DFT results

[LAK] brannerite-type CuV2O6 (space group C2/m) (remark: not the ground state): calculated E_gap = 1.19 eV
[PW91] FeCoNi6 (space group P4/mmm, #123) (remark: doubtful: it includes the strain energy of another functional's geometry): ΔHf = -0.03 eV/atom
[MACE-MPA-0 (machine-learned potential)] InAl3Sb4 (space group Pmm2, #25), -0.75% biaxial strain parallel to (100): strain-induced change in total energy = 1.020 meV/atom, half-trace of the in-plane stress tensor (compression negative) = -0.700 GPa
[SevenNet-0 (machine-learned potential)] SrCaCo2O4 (space group I4/mmm): softest optical mode frequency at q = 0 (negative if unstable) = -151.5 cm-1
[DFT-PBEsol] TaSiGe2 (space group P3m1, #156) (remark: doubtful: it includes the strain energy of another functional's geometry): ΔHf = 0.58 eV/atom
[SevenNet-l3i5 (machine-learned potential)] V3RuCN3 (space group P3m1): ΔHf = -0.58 eV/atom
[HSE06@PBE] SI (space group Aea2, #41): calculated E_gap = 1.98 eV
[RPBE] La2Pd2ZnSn (space group Pc, #7) (remark: doubtful: it includes the strain energy of another functional's geometry): ΔHf = -0.66 eV/atom